First-principles data

We ran HSEsol on cesium hexafluorotitanate(IV) (space group P-3m1, trigonal) and found that its calculated energy gap is 6.9 eV. We ran r²SCAN on Ruddlesden-Popper Sr3Mo2O7 (space group I4/mmm) and found that its calculated energy gap is 0.0 eV.